Computed values

1. Cu3PSe2S2 (Pmn21), mobile holes (h⁺): r²SCAN with spin–orbit coupling (remark: The undoped crystal's own electrons and holes change the coefficient by 10 μV/K or more up to 10¹⁹ per cm³ at 900 K, and the second set's often at heavier doping and lower temperature too. Those values hang on the gap, and on giving electrons and holes the same relaxation time. r2SCAN usually makes a gap too narrow. HSE06 gives these bands a gap of 1.56 eV) Seebeck coefficient S at room temperature and doping concentration 1e+18 cm⁻³ 544 μV K⁻¹, Seebeck coefficient S at room temperature and doping concentration 1e+19 cm⁻³ 348 μV K⁻¹, Seebeck coefficient S at room temperature and doping concentration 1e+20 cm⁻³ 172 μV K⁻¹, Seebeck coefficient S at room temperature and doping concentration 1e+21 cm⁻³ 64 μV K⁻¹
2. Sn7GeO16 (Immm), electrons: r²SCAN with spin–orbit coupling Seebeck coefficient S at room temperature and doping concentration 1e+18 cm⁻³ -301 μV K⁻¹, Seebeck coefficient S at room temperature and doping concentration 1e+19 cm⁻³ -126 μV K⁻¹, Seebeck coefficient S at room temperature and doping concentration 1e+20 cm⁻³ -33 μV K⁻¹
3. Al6C3N2 (R-3m), mobile holes (h⁺): r²SCAN with spin–orbit coupling (remark: The undoped crystal's own electrons and holes change the coefficient by 10 μV/K or more up to 10²⁰ per cm³ at 300 K, up to 10²¹ at 600 K and up to 10²¹ at 900 K, and the second set's often at heavier doping and lower temperature too. Those values, of which some even have their sign reversed, hang on the gap, and on giving electrons and holes the same relaxation time. r2SCAN can close a real gap. HSE06 gives these bands a gap of 0.40 eV) Seebeck coefficient S at room temperature and doping concentration 1e+18 cm⁻³ -91 μV K⁻¹, Seebeck coefficient S at room temperature and doping concentration 1e+19 cm⁻³ -87 μV K⁻¹, Seebeck coefficient S at room temperature and doping concentration 1e+20 cm⁻³ -37 μV K⁻¹, Seebeck coefficient S at room temperature and doping concentration 1e+21 cm⁻³ 59 μV K⁻¹
4. TbAsO4 (I41/amd), electrons: hybrid DFT (HSE06) Seebeck coefficient S at room temperature and doping concentration 1e+18 cm⁻³ -390 μV K⁻¹, Seebeck coefficient S at room temperature and doping concentration 1e+19 cm⁻³ -200 μV K⁻¹, Seebeck coefficient S at room temperature and doping concentration 1e+20 cm⁻³ -62 μV K⁻¹